Calculated properties

crystal; space group; case; theory; valence band maximum below the vacuum level [eV]
Hg2ZnSeTe2; Cm; (010) surface, 6.6 Å film; MS1; 5.22
Ba2Cu2HfS5; C2/m; (010) surface, 7.8 Å film; PBEsol; 4.22
ULa2O6; P-3m1; (11-20) surface, 3.9 Å film; r2SCAN; 5.39
Ca2MgS3; Immm; (100) surface, 11.6 Å film; HISS; 5.51